First-principles data

Formula & Symmetry & Functional & Refractive index (RI) & Double refraction \\
\hline
neodymium tantalate & No. 14 & PBEsol, of the electrons alone, at long wavelengths & 2.265 & 0.054 \\
lithium peroxide & No. 187 & r²SCAN, of the electrons alone, at long wavelengths & 1.655 & 0.291 \\
CsGa2F7 & No. 123 & r²SCAN, of the electrons alone, at long wavelengths & 1.482 & 0.012 \\
CaMg2Sb2 & P-3m1 & r²SCAN, of the electrons alone, at long wavelengths & 2.982 & 0.059 \\